Crystal, Space group, System, Functional, Remark, Result
Ga6HfSc, P4/mmm, "neutral Ga monovacancy (next to 8 Ga and 4 Hf), 32-atom supercell, referenced to the pure elements", DFT (PBEsol), doubtful, formation enthalpy 0.68 eV
BiLuO4(0 0 1) surface, P2/c, t_film = 10.8 Å, vdW-DF2, -, ionisation energy 7.51 eV
Cu2GaY2, C2/c, -, r2SCAN+rVV10, -, density of electronic states g(E) within roughly 0.2 eV on either side of the Fermi level 0.558 states/eV per atom
La6AuGa, C2/m, -, r2SCAN+rVV10+SOC, -, density of electronic states g(E) within roughly 0.4 eV on either side of the Fermi level 0.968 states/eV per atom
SeSnSrTe, Pmm2, "neutral Sn antisite on the Te site, 32-atom supercell, referenced to the pure elements", SevenNet-0 (machine-learned potential), -, formation enthalpy 2.09 eV
Al6Cu3Ni, P3m1, "neutral Cu monovacancy (site 3 of 3), 30-atom supercell, referenced to the pure elements", DFT (PBEsol), -, formation enthalpy 0.75 eV
MoPd7(1 0 0) surface, I4/mmm, t_film = 9.7 Å, DFT (PBEsol), -, density of electronic states g(E) within roughly 0.2 eV on either side of the Fermi level 1.050 states/eV per atom
SrRhCoSi2, I-4m2, "(100) surface, 8.0 Å film", DFT-LDA, doubtful: it includes the strain energy of another functional's geometry, surface energy γ 1.65 J m⁻²